Simulation summary

Crystal & Symmetry & Theory & Elastic modulus c44 [GPa] & Elastic modulus c55 [GPa] & Elastic modulus c66 [GPa] & Elastic modulus c15 [GPa] & Elastic modulus c25 [GPa] & Elastic modulus c35 [GPa] \\
\hline
LaRhAl11 & C2/m & r²SCAN & 49.4 & 46.4 & 59.7 & 0.0 & -13.8 & 7.7 \\